Crystal, Symmetry, Case, Functional, Remark, Highest zone-center phonon [cm-1]
Nb2C, P-3m1, +0.8% (0001) biaxial strain, MACE-MPA-0 (machine-learned potential), without LO-TO splitting, 538